Computed values

HSE06 with spin–orbit coupling run on BaSrZn₂F₈ in I-4, tetragonal, holes finished: Seebeck coefficient at 300 K (doping 1e+18 per cm³) = 639 μV/K, Seebeck coefficient at 300 K (doping 1e+19 per cm³) = 442 μV/K, Seebeck coefficient at 300 K (doping 1e+20 per cm³) = 250 μV/K, Seebeck coefficient at 300 K (doping 1e+21 per cm³) = 94 μV/K